Relaxed structures from a DFT study of the reaction Ti(CH3)Cl3* + H* → Ti(CH3)Cl2* + HCl* on Al-terminated Al3Ti(110) precovered with 17.1 H per nm²

They can include metastable forms and reference structures, such as a clean host or a free molecule. Learned potentials proposed many of the starting structures, and made any amorphous part.

A slab (Al66H24Ti18), relaxed in rev-vdW-DF2 with the first 48 atoms held:
108
Lattice="10.842 0 0 -2.7105 12.9145 0 0 0 27.5" pbc="T T F"
Al 1.355 2.152 6
Al 4.066 2.152 6
Al 6.776 2.152 6
Al 9.487 2.152 6
Al -1.355 6.457 6
Al 1.355 6.457 6
Al 4.066 6.457 6
Al 6.776 6.457 6
Al -1.355 10.762 6
Al 1.355 10.762 6
Al 4.066 10.762 6
Al 6.776 10.762 6
Al 0 0 7.355
Ti 2.711 0 7.355
Al 5.421 0 7.355
Ti 8.132 0 7.355
Ti 0 4.305 7.355
Al 2.71 4.305 7.355
Ti 5.421 4.305 7.355
Al 8.132 4.305 7.355
Al 0 8.61 7.355
Ti 2.711 8.61 7.355
Al 5.421 8.61 7.355
Ti 8.131 8.61 7.355
Al 1.355 2.152 8.71
Al 4.066 2.152 8.71
Al 6.776 2.152 8.71
Al 9.487 2.152 8.71
Al -1.355 6.457 8.71
Al 1.355 6.457 8.71
Al 4.066 6.457 8.71
Al 6.776 6.457 8.71
Al -1.355 10.762 8.71
Al 1.355 10.762 8.71
Al 4.066 10.762 8.71
Al 6.776 10.762 8.71
Ti 0 0 10.066
Al 2.711 0 10.066
Ti 5.421 0 10.066
Al 8.132 0 10.066
Al 0 4.305 10.066
Ti 2.71 4.305 10.066
Al 5.421 4.305 10.066
Ti 8.132 4.305 10.066
Ti 0 8.61 10.066
Al 2.711 8.61 10.066
Ti 5.421 8.61 10.066
Al 8.131 8.61 10.066
Al 4.063 6.434 11.312
Al 1.356 2.139 11.377
Al 6.757 2.118 11.372
Al 9.493 2.141 11.381
Al 4.07 2.161 11.396
Al 1.313 6.436 11.423
Al -1.346 6.478 11.419
Al 6.815 6.515 11.409
Al 4.097 10.74 11.399
Al -1.327 10.759 11.407
Al 1.389 10.797 11.38
Al 6.823 10.789 11.352
Al 8.164 4.071 12.728
Al 2.722 4.152 12.748
Al 0.124 8.801 12.667
Al 5.504 8.771 12.729
Ti 5.44 12.9 12.743
Al 10.751 0.112 12.773
Al 2.795 12.787 12.843
Ti 0.003 4.377 12.874
H 2.948 6.653 12.933
Ti 2.813 8.477 12.913
Ti 2.692 0.001 12.992
Ti 5.474 4.302 12.965
H 5.367 6.117 13.012
Ti 8.202 8.67 12.961
H -1.564 12.216 13.726
H 4.244 0.761 13.824
H 6.962 4.925 13.932
Al 6.967 1.961 14.019
Al 1.212 2.239 14.002
H 9.398 4.698 13.964
H 4.245 7.935 14.009
H -1.094 8.433 14
Al 6.668 10.865 13.972
Al 9.507 2.069 14.115
Al 1.51 10.722 14.088
Al 4.118 10.825 14.082
Al -1.254 6.516 14.191
H 8.22 10.07 14.178
Al 1.387 6.27 14.253
Al 6.984 6.761 14.323
Al 3.9 2.41 14.418
H 5.659 3.046 14.363
Al 4.17 6.203 14.411
H 1.885 7.933 14.388
H 2.937 9.489 14.504
H 2.26 0.97 14.569
H 0.574 4.706 14.583
H 0.349 12.14 14.582
H 4.922 4.676 14.675
H 7.745 8.301 14.679
Al -1.009 10.797 14.679
H 8.321 6.115 15.345
H 0.022 6.892 15.307
H 2.783 5.949 15.409
H 5.633 6.795 15.389
H 0.553 10.091 15.35
H 4.002 2.275 16.006
H -1.643 11.114 16.106
